Calculated properties

formula  symmetry  case  functional  result
In₀.₂₅Mn₀.₇₅Pd₃  I4/mmm  random substitutional alloy  DFT (r2SCAN)  mean magnitude of m_s(Mn) inside atomic spheres 4.20 Bohr magnetons; mean magnitude of m_s(Pd) inside atomic spheres 0.10 Bohr magnetons
Ti1.5Zr1.5Si  P42/n  random alloy  DFT (r2SCAN)  mean magnitude of m_s(Ti) inside atomic spheres 0.41 Bohr magnetons; mean magnitude of m_s(Zr) inside atomic spheres 0.08 Bohr magnetons
Zr0.938Mn0.062O2  P21/c  random alloy  DFT (r2SCAN)  mean magnitude of m_s(Mn) inside atomic spheres 2.53 Bohr magnetons
Gd₀.₇₅Lu₁.₂₅O₃  Ia3̄  random substitutional alloy  DFT (r2SCAN)  mean magnitude of m_s(Gd) inside atomic spheres 6.84 Bohr magnetons
Ge₀.₂₅Mo₀.₇₅O₂  P4₂/mnm  random substitutional alloy  r²SCAN+U  mean magnitude of m_s(Mo) inside atomic spheres 1.18 Bohr magnetons